Simulation summary

We ran HSE06 + SOC on Ir₅Sc₂SiB₂ in P4/mbm and found that its conductivity-to-relaxation-time ratio (undoped, a direction, 300 K) is 64 ×10¹⁸ per Ω m s, its conductivity-to-relaxation-time ratio (undoped, a direction, 600 K) is 64 ×10¹⁸ per Ω m s, its conductivity-to-relaxation-time ratio (undoped, a direction, 900 K) is 63 ×10¹⁸ per Ω m s, its intrinsic σ/τ along c at 300 K is 530 ×10¹⁸ per Ω m s, its intrinsic σ/τ along c at 600 K is 520 ×10¹⁸ per Ω m s and its intrinsic σ/τ along c at 900 K is 510 ×10¹⁸ per Ω m s. When electrons in LiTlHPO3 in C2 is calculated with r2SCAN + SOC, the Seebeck coefficient (1e+18 cm⁻³ doping, 600 K) is -753 uV/K, the Seebeck coefficient (1e+19 cm⁻³ doping, 600 K) is -555 uV/K, the Seebeck coefficient (1e+20 cm⁻³ doping, 600 K) is -357 uV/K and the Seebeck coefficient (1e+21 cm⁻³ doping, 600 K) is -164 uV/K. We ran r2SCAN+U on SnCoZnO₄ in Imma (at 300 K) and found that its wavenumber below which vibrational modes carry 50% of the heat current is 61 cm⁻¹ and its wavenumber below which vibrational modes carry 90% of the heat current is 130 cm⁻¹. We ran r²SCAN on Zn₃Rb₂O₄ in C2/c and found that its E_f is -1.56 eV per atom. When In₃AgAs₂S₂ in P-4m2 is calculated with r2SCAN+rVV10 (remark: may be too low, without LO-TO splitting), the frequency of the highest phonon mode is 305 cm⁻¹. We ran r2SCAN+rVV10 on 1T-tantalum carbosulfide and found that its axial strain ε_a (%) at a volume strain of 1% is 0.12 and its % change in c per 1% change in cell volume is 0.75. When Cu2Cr3SnS8 in R-3m (at 600 K) is calculated with r²SCAN, the upper cut-off frequency enclosing 50% of the integrated spectral thermal conductivity κ(ω) for 100 nm grains is 61 cm⁻¹ and the upper cut-off frequency enclosing 90% of the integrated spectral thermal conductivity κ(ω) for 100 nm grains is 151 cm⁻¹. We ran r2SCAN + SOC on hole carriers in Ge₇Si₂₅ in P1 (remark: The undoped crystal's own electrons and holes change the coefficient by 10 μV/K or more up to 10¹⁸ per cm³ at 600 K and up to 10¹⁹ at 900 K, and the second set's often at heavier doping and lower temperature too. Those values hang on the gap, and on giving electrons and holes the same relaxation time. r2SCAN usually makes a gap too narrow. HSE06 gives these bands a gap of 1.03 eV) and found that its maximum power factor per unit relaxation time (PF/τ) for Seebeck magnitudes ≥ 100 μV/K at 300 K is 9.3 ×10¹⁰ W/(m K² s).